DFT results

Compound  Space group  System  Method  Remark  Total net spin on gallium atoms [electrons]  Total net spin on indium atoms [electrons]  Total net spin on nitrogen atoms [electrons]  Total net spin on oxygen atoms [electrons]  Total net spin on zinc atoms [electrons]
InGaZnO4  P2/m  N on O's site, Ga and Zn ordered in rows, charge +1, spin 1, on the O site with 2 Ga and 2 Zn at a mean 1.99 Å, about Cs symmetry  DD-PBE0 on HSE06 geometries  this charge is never the stable one  -0.01  0.00  1.50  0.41  0.11